Simulation summary

TbNi2B2 in C2/c; r2SCAN (remark: 4f levels left out); calculated E_gap: 0.00 eV